Simulation summary

DFT-r2SCAN run on LaNi4Zn (Cmmm) finished: colour CIELAB (L*) = 82, colour CIELAB (a*) = 0.00, colour CIELAB (b*) = 5, colour CIELAB (C*) = 5
DFT-r2SCAN run on PdCu6Zn2 (Immm) finished: interband ε2 (0.5 eV) = 77, interband ε2 (0.75 eV) = 36, interband ε2 (1 eV) = 28, interband ε2 (1.25 eV) = 18, interband ε2 (1.5 eV) = 14, interband ε2 (2 eV) = 10
DFT-r2SCAN run on AgIn₂F₇ (#166) finished: hole mass (in the ab plane) = 11 m_e
DFT-r2SCAN run on BaAu₂F₁₂ (#215) finished: volume = 18.0 Å³/atom